Compound; Space group; Method; Largest site-resolved magnetic moment [μB]; Magnetisation μ0M [T]; min(E_non-FM) − EFM [meV per magnetic atom]
KFeSi4O10; P21212; r2SCAN+U; 3.84; 0.00; -1